[DFT-PBEsol] Co2La6N(110) surface [C2/m], d_slab = 3.7 Å: work function Φ = 2.5 eV
[DFT-HSE06] TiSe2, (001) film, about 8 Å thick, with Te for the outermost Se: work function Φ = 4.9 eV